We ran DFT (r2SCAN) on interstitial Al at the C core of the Lomer edge dislocation in SiC [F-43m] (Burgers vector 1/2⟨110⟩, line along ⟨110⟩, glide plane (001), core structure: 5/7 ring, one defect per 12.3 Å of line) (remark: the crystal between the cell's cores is strongly sheared) and found that its distance from Al to its nearest atom (at the core, charge +3) is 2.11 Å, its Löwdin charge of Al (at the core, charge +3) is 1.06 e, its distance of its best site from the core's centre (charge +3) is 0.8 Å and its excess Voronoi volume of its best site in the clean core (charge +3) is 1.1 %.